## Sr2TiNbO6 in P4/mmm
DFT (PBEsol) results
average DOS within approximately ±0.2 eV of the Fermi level: 0.195 states/eV per atom

## CdZnTe2 in P-4m2
PW91 results
electron band mass: 0.06 m_e

## HfTi3O8 in C222
DFT (PBE) results
volume per atom: 12.3 Å³ per atom

## Sc₂GeSiO₇ in C2/m, C2/m ordering, 100% unlike pairs
DFT (LDA) results
remark: doubtful
harmonic average of the effective mass of holes over crystal directions: 2.696 m_e

## bcc Sb
PBE+D3(BJ) results
average DOS within approximately ±0.2 eV of the Fermi level: 0.598 states/eV per atom
mean carrier speed at the Fermi energy: 14.65 10⁵ m/s
VRH shear modulus G: 25.44 GPa
Young's modulus (Voigt–Reuss–Hill average): 67.61 GPa
Hill-averaged Poisson ratio: 0.329
longitudinal sound velocity v_l (polycrystalline): 3.622 km s⁻¹
observed: Sb (R-3m): shear modulus = 19.8 GPa, Young's modulus = 77.9 GPa (298 K), longitudinal speed of sound = 3.14 km/s (298 K); Sb (rhombohedral, R-3m): Poisson's ratio = 0.33 (polycrystal, derived from measured elastic moduli)

## In₃BAs₄ in Pm
DFT (PBE) results
volume per atom: 25.1 Å³ per atom

## ZnMnNiO₄ in Imma
DFT (PBEsol) results
magnetic moment: 0.14 μB per atom
observed: ZnMnNiO4 (spinel, Fd-3m): saturation moment per atom = 0.124 μB (4.2 K)

## Sn₂CSi₅ in Cmm2, -1% uniaxial deformation along [100]
DFT (LDA) results
volume per atom: 19.8 Å³ per atom